First-principles data

We ran HSE06 on epsilon-NbN (No. 194) (at 3 GPa) and found that its theoretical energy gap is 0.00 eV. Experiment gives NbN (phase not stated) at ambient pressure a band gap of 0 eV (a metal, no gap).

We ran GGA-PBEsol on ZrPdPtTl (No. 216) and found that its electronic density of states near the Fermi level (within about 0.2 eV) is 0.622 states/eV per atom and its Fermi-surface average of vF is 4.527 10⁵ m/s.

We ran r²SCAN on CaMgPb2P4 (No. 82) and found that its volume per atom is 28.7 Å³ per atom.

When V3Fe2Pt (No. 156) is calculated with r²SCAN (remark: doubtful), the volume per atom is 13.5 Å³ per atom.

We ran HSE06 on SrGeTe2 (P4/mmm) and found that its theoretical minimum vertical band gap is 1.284 eV.

We ran HSE06 on MgHgS2 (P21/m) (remark: doubtful: it includes the strain energy of another functional's geometry) and found that its formation energy is -0.78 eV/atom.

We ran LDA on C16H10CdN4O2 (No. 2) (remark: doubtful) and found that its electron effective mass m* is 6.71 mₑ.

We ran vdW-DF on Cr2NiAu (No. 123) (uniaxial strain ∥ [110]: +2.4%) and found that its magnetic moment per atom is 0.00 μB per atom.

When Ru4Zn3Sn (No. 139) is calculated with HSE06, the formation energy is 0.04 eV/atom.

We ran r²SCAN on ZrHf2Al4 (No. 139) (lattice parameters set to ZrTa2Al4 values) and found that its mean nearest-neighbour distance is 2.665 Å and its mean bond length between the Hf site and its 10 nearest neighbours is 2.769 Å.

When MnP-type PdGe (No. 62) is calculated with HSE06, the bulk modulus B0 is 138 GPa.

When Pb2Zn3SnS6 (No. 156) is calculated with GGA-PBEsol, the formation energy is -0.47 eV/atom.